Computed values

At the r2SCAN+rVV10 level, the reaction N(surface) + 3/2 F2(g) → 3 F(surface) + 1/2 N2(g) on GaN(10-10), with one F on each top Ga and one H on each top N, after replacing 1.0 N per nm² by 3 F each (0.99 nm² cell) (remark: not checked against measurements; a rebuilt layer, which a real surface needn't reach) shows an average reaction energy from zero to this coverage of -8.45 eV.
At the r2SCAN+rVV10 level, the reaction OH(surface) + HBr(g) → Br(surface) + H2O(g) on hydroxylated monoclinic ZrO2(001), with 7.5 bridging OH per nm², after replacing 1.9 OH per nm² by Br (1.07 nm² cell) (remark: not checked against measurements) shows an average reaction energy from zero to this coverage of -0.04 eV and a coverage-averaged reaction energy, 0.9 nm⁻² → this coverage of -0.10 eV.
According to HSE06//r2SCAN+rVV10, the reaction F(g) → F(surface) on initially bare GaAs(110), after adsorbing 3.0 F per nm² (1.35 nm² cell) (remark: r2SCAN+rVV10 missed its lab check on metals; a rebuilt layer, which a real surface needn't reach) has an average reaction energy from zero to this coverage of -4.26 eV.
According to r2SCAN+rVV10, the reaction H(surface) + HCl(g) → Cl(surface) + H2(g) on Ge(100)-(2×1), with one H on each dimer atom, after replacing 1.6 H per nm² by Cl (1.28 nm² cell) (remark: this method missed its lab check on metals) has an average reaction energy from zero to this coverage of -0.70 eV and a coverage-averaged reaction energy, 0.8 nm⁻² → this coverage of -0.70 eV.
According to rev-vdW-DF2//r2SCAN+rVV10, the reaction OH(surface) + 1/2 Cl2(g) → Cl(surface) + 1/2 O2(g) + 1/2 H2(g) on reconstructed hydroxylated (0001) surface of hexagonal La2O3 with 2.5 of its OH groups per nm² replaced by chlorine (1.20 nm² surface cell) (remark: not checked against measurements; a rebuilt layer, which a real surface needn't reach) has an average reaction energy from zero to this coverage of 0.48 eV.
According to rev-vdW-DF2//r2SCAN+rVV10, the reaction HBr(g) → Br(surface) + 1/2 H2(g) on initially bare Si-Co-Si-trilayer-terminated CoSi2(111) after adsorption of 16.4 Br per nm² (1.10 nm² surface cell) (remark: not checked against measurements; a rebuilt layer, which a real surface needn't reach; r2SCAN+rVV10's magnetism here may be an artefact) has an average reaction energy from zero to this coverage of -0.64 eV.
According to RPBE//r2SCAN+rVV10, the reaction HBr(g) → Br(surface) + 1/2 H2(g) on molybdenum (211) surface, bare before adsorption, with 6.2 × 10¹⁴ Br atoms/cm² adsorbed (0.97 nm² surface cell) (remark: r2SCAN+rVV10 missed its lab check; r2SCAN+rVV10's magnetism here may be an artefact) has an average reaction energy from zero to this coverage of -1.86 eV.
According to r2SCAN+rVV10, the reaction H2S(g) → S(surface) + H2(g) on copper (100) surface, bare before adsorption, with 1.0 × 10¹⁴ S atoms/cm² adsorbed (1.01 nm² surface cell) (remark: this method missed its lab check) has an average reaction energy from zero to this coverage of -2.05 eV.
At the RPBE//r2SCAN+rVV10 level, the reaction Cl(g) → Cl(surface) on rhodium (100) surface, bare before adsorption, with 3.5 × 10¹⁴ Cl atoms/cm² adsorbed (1.15 nm² surface cell) (remark: r2SCAN+rVV10 missed its lab check) shows an average reaction energy from zero to this coverage of -3.10 eV.
According to rev-vdW-DF2//r2SCAN+rVV10, the reaction Cl(g) → Cl(surface) on initially bare 4H-SiC(11-20) after adsorption of 18.6 Cl per nm² (1.07 nm² surface cell) (remark: r2SCAN+rVV10 missed its lab check on metals; a rebuilt layer, which a real surface needn't reach) has an average reaction energy from zero to this coverage of -2.87 eV.
According to rev-vdW-DF2//r2SCAN+rVV10, the reaction 1/2 F2(g) → F(surface) on gold (100) surface, bare before adsorption, with 5.9 × 10¹⁴ F atoms/cm² adsorbed (1.34 nm² surface cell) (remark: r2SCAN+rVV10 missed its lab check) has an average reaction energy from zero to this coverage of -1.87 eV and a coverage-averaged reaction energy, 3.0 nm⁻² → this coverage of -1.74 eV.
According to r2SCAN+rVV10, the reaction N(surface) + 3 HF(g) → 3 F(surface) + NH3(g) on (10-10) surface of AlN, capped with one F per top-layer Al and one H per top-layer N, after removal of 3.2 N per nm² with 3 F put in place of each (0.93 nm² surface cell) (remark: not checked against measurements; a rebuilt layer, which a real surface needn't reach) has an average reaction energy from zero to this coverage of -3.26 eV and a coverage-averaged reaction energy, 2.2 nm⁻² → this coverage of -3.59 eV.
At the RPBE//r2SCAN+rVV10 level, the reaction O(surface) + 2 HBr(g) → 2 Br(surface) + H2O(g) on (1-102)-oriented α-phase Al2O3 (initially adsorbate-free) with 2 Br substituted per O removed, at 1.6 O removed per nm² (1.22 nm² surface cell) (remark: not checked against measurements; a rebuilt layer, which a real surface needn't reach) shows an average reaction energy from zero to this coverage of -1.01 eV and a coverage-averaged reaction energy, 0.8 nm⁻² → this coverage of -1.37 eV.
At the HSE06//r2SCAN+rVV10 level, the reaction O(surface) + Cl2(g) → 2 Cl(surface) + 1/2 O2(g) on initially bare α-MoO3(010), after replacing 5.4 O per nm² by 2 Cl each (1.29 nm² cell) (remark: not checked against measurements; a rebuilt layer, which a real surface needn't reach; the slab may be too thin) shows an average reaction energy from zero to this coverage of 0.59 eV.
According to (RPA+rSE)@PBEsol//r2SCAN+rVV10, the reaction HF(g) → HF(surface, split or whole) on α-quartz SiO2(10-10) with 7.6 vicinal silanols per nm², after adsorbing 4.6 HF per nm² (1.31 nm² surface cell) (remark: not checked against measurements) has an average reaction energy from zero to this coverage of -0.80 eV.
According to HSE06//r2SCAN+rVV10, the reaction HF(g) → HF(surface, split or whole) on hydroxylated β-Ga2O3(010), with 5.8 terminal OH and 5.8 bridging OH per nm², after adsorbing 2.9 HF per nm² (1.37 nm² cell) (remark: not checked against measurements; the starting surface has a lower form) has an average reaction energy from zero to this coverage of -1.05 eV and a coverage-averaged reaction energy, 1.5 nm⁻² → this coverage of -0.98 eV.
According to RPBE//r2SCAN+rVV10, the reaction H(surface) + 1/2 F2(g) → F(surface) + 1/2 H2(g) on diamond(100)-(2×1), with one H on each dimer atom, after replacing 4.0 H per nm² by F (1.01 nm² cell) (remark: r2SCAN+rVV10 missed its lab check on metals) has an average reaction energy from zero to this coverage of -1.85 eV.
According to RPBE//r2SCAN+rVV10, the reaction H(g) → H(surface) on niobium (110) surface, bare before adsorption, with 3.3 × 10¹⁴ H atoms/cm² adsorbed (0.92 nm² surface cell) (remark: r2SCAN+rVV10 missed its lab check) has an average reaction energy from zero to this coverage of -3.12 eV.
According to RPBE//r2SCAN+rVV10, the reaction 1/2 O2(g) → O(surface) on clean (100) surface of cubic TaN after uptake of 7.8 O atoms/nm² (0.77 nm² surface cell) (remark: not checked against measurements; a rebuilt layer, which a real surface needn't reach; r2SCAN+rVV10's magnetism here may be an artefact; the starting surface has a lower form) has an average reaction energy from zero to this coverage of -3.86 eV and a coverage-averaged reaction energy, 5.2 nm⁻² → this coverage of -3.92 eV.
According to RPBE//r2SCAN+rVV10, the reaction O(surface) + 1/2 S2(g) → S(surface) + 1/2 O2(g) on initially bare rutile GeO2(110), after replacing 3.7 O per nm² by S (1.07 nm² surface cell) (remark: not checked against measurements; a rebuilt layer, which a real surface needn't reach; sensitive to the slab's thickness) has an average reaction energy from zero to this coverage of 1.63 eV.
At the rev-vdW-DF2//r2SCAN+rVV10 level, the reaction HF(g) → HF(surface, split or whole) on initially bare anatase TiO2(001), after adsorbing 3.1 HF per nm² (1.28 nm² cell) (remark: not checked against measurements; a rebuilt layer, which a real surface needn't reach; the starting surface has a lower form) shows an average reaction energy from zero to this coverage of -2.01 eV and a coverage-averaged reaction energy, 1.6 nm⁻² → this coverage of -1.66 eV.
At the r2SCAN+rVV10 level, the reaction H2S(g) → S(surface) + H2(g) on initially bare Ir(100), after adsorbing 10.2 S per nm² (1.18 nm² cell) (remark: this method missed its lab check) shows an average reaction energy from zero to this coverage of -1.80 eV.
At the rev-vdW-DF2//r2SCAN+rVV10 level, the reaction HF(g) → F(surface) + 1/2 H2(g) on rearranged form of bare C54-TiSi2(001), after adsorbing 5.1 F per nm² (1.57 nm² cell) (remark: not checked against measurements; a rebuilt layer, which a real surface needn't reach) shows an average reaction energy from zero to this coverage of -1.74 eV.
At the HSE06//r2SCAN+rVV10 level, the reaction HBr(g) → HBr(surface, split or whole) on initially bare β-Si3N4(10-10), after adsorbing 6.8 HBr per nm² (1.32 nm² cell) (remark: not checked against measurements; a rebuilt layer, which a real surface needn't reach) shows an average reaction energy from zero to this coverage of -2.41 eV and a coverage-averaged reaction energy, 4.5 nm⁻² → this coverage of -0.30 eV.